DFT results

crystal & space group & case & functional & remark & result & experiment \\
\hline
Al$_{4}$SnSb$_{2}$Se & #121 & - & AMSET without the carriers' screening of phonons (r2SCAN's bands fitted to HSE06's, with spin-orbit coupling) & - & share of polar phonons in the pure crystal's scattering of holes at 600 K 86 %; ratio of the best axis's peak power factor with holes at 600 K by AMSET to the worst axis's at that doping 1.6; peak power factor with holes at 600 K by AMSET along the best axis 46.3 μW/(cm K²); conductivity with 10¹⁹ holes per cm³ at 600 K by AMSET 46 S/cm; mobility with 10¹⁹ holes per cm³ at 600 K by AMSET 29 cm²/(V s) & - \\
Ga$_{4}$SnSb$_{2}$Te & #82 & temperature: 300 & r2SCAN+rVV10 & - & lattice thermal conductivity in its best direction at 300 K by the Boltzmann equation in r2SCAN 13.35 W/(m K); mean lattice thermal conductivity with one isotope of each element at 300 K by the Boltzmann equation in r2SCAN 13.25 W/(m K); share of the heat-carrying phonons' scattering that is by four-phonon collisions at 300 K by the Boltzmann equation in r2SCAN 11.8 %; free path beyond which half of the heat is carried at 300 K by the Boltzmann equation in r2SCAN 164.1 nm; lattice thermal conductivity along a at 300 K by the Boltzmann equation in r2SCAN 13.35 W/(m K); lattice thermal conductivity along b at 300 K by the Boltzmann equation in r2SCAN 13.35 W/(m K) & - \\
Cs4ZnP2 & R-3m & - & r2SCAN's bands fitted to HSE06's (with spin-orbit coupling) & - & band gap of the bands used, in HSE06 with spin-orbit coupling 1.49 eV & - \\
Cu$_{2}$CdSnTeS$_{3}$ & #8 & - & Boltzmann equation in r2SCAN & - & share of the lattice thermal conductivity that is tunnelling between modes at 300 K by the Boltzmann equation in r2SCAN 1.98 %; ratio of the best direction's lattice thermal conductivity to the worst's at 300 K by the Boltzmann equation in r2SCAN 1.21; lattice thermal conductivity in its worst direction at 300 K by the Boltzmann equation in r2SCAN 3.90 W/(m K); mean width of the phonons, as a share of their frequency, at 300 K by the Boltzmann equation in r2SCAN 2.76 %; mean lattice thermal conductivity in r2SCAN at 300 K 4.33 W/(m K) & - \\
Y2BeO4 & Pnma & - & hybrid DFT (HSE06) & - & lattice thermal conductivity in its best direction at 300 K by the Boltzmann equation in HSE06 5.24 W/(m K) & - \\
CdPo & F-43m & - & hybrid DFT (HSE06) & - & calculated least direct gap 0.14 eV; calculated band gap with spin-orbit coupling 0.00 eV; density 6.92 g/cm³; energy above competing phases -224 meV/atom & density = 7.2 g/cm³ (sphalerite) \\
TiNb2C3 & C2/m & (10-1) surface & DFT (r2SCAN) & - & surface energy 1.65 J/m² & - \\
Sc2SeS & P4/mmm & - & DFT (r2SCAN) & - & net magnetic moment 0.00 μB per atom & - \\
LaCoN$_{3}$ & #12 & - & perturbation theory (r2SCAN) & - & electronic permittivity, as AMSET was given it 11.1 & - \\
AgSnTe2 & P4/mmm & (201) surface & r2SCAN+rVV10 & perhaps lowered by a distortion & surface energy 0.47 J/m² & - \\
In$_{5}$P$_{3}$Te$_{3}$ & #25 & - & hybrid DFT (HSE06) & - & free path beyond which half of the heat is carried at 300 K by the Boltzmann equation in HSE06 37.1 nm; share of the heat-carrying phonons' scattering that is by four-phonon collisions at 300 K by the Boltzmann equation in HSE06 23.1 % & - \\
PbSbO$_{2}$Cl & #107 & - & HSE06+D3 & - & calculated band gap 2.65 eV & - \\